Computed values

Q: What does r2SCAN+rVV10 give for the (111) surface of GaAl3 [Pm-3m]?
A: The electron work function is 4.11 eV.

Q: What does r2SCAN meta-GGA give for the (0001) surface of V3Mn3Si2 [R32]?
A: The electron work function is 4.18 eV.